First-principles data

Crystal & Space group & Functional & Result \\
\hline
orthorhombic sodium gold selenide (NaAuSe) & Cmme, #67 & r2SCAN & electron band mass 0.32 m0 \\
monoclinic TeBr & C2/m, #12 & HSE06@PBE & calculated band gap 1.40 eV \\